We ran optB88-vdW//rev-vdW-DF2 on CH$_{2}$CHO on Pt(111) (remark: the same calculation in rev-vdW-DF2 missed its lab check) and found that its formation energy (against CH4(g), H2O(g) and H2(g)) is 2.15 eV.
When Ru$_{\mathrm{Si}}$ in 4H-SiC (#186) (hexagonal Si site, spin moment 1 μB in charge state +1 and 0 μB in charge state 0) is calculated with r2SCAN + one-dimensional multiphonon theory with HSE06 coupling (remark: such values missed their lab check badly, and real capture can be far faster), the direct multiphonon capture cross-section at 300 K (hole capture at charge 0) is 4.5e-18 cm².
When the reaction cyclo[C(CH2O)CHCHCHCH]* → cyclo[C(CH2)CHCHCHCH]* + O* on Rh(100) is calculated with RPBE//rev-vdW-DF2 (remark: not checked against measurements), the reaction energy (each species adsorbed separately) is -0.32 eV.
When Fe$_{\mathrm{Hf}}$ in zircon-type HfSiO$_{4}$ (charge -1, spin 5/2, about D2d symmetry, nucleus: Fe with 8 O at 2.07 to 2.32 Å, part of the defect and with the most spin) is calculated with DD-PBE0 on HSE06 geometries (remark: transition-metal guests' couplings missed their lab check; the orbital term is left out, and may be large), the isotropic ⁵⁷Fe hyperfine coupling a is -22.5 MHz and the axial ⁵⁷Fe hyperfine coupling b (A∥ = a + 2b) is -0.17 MHz.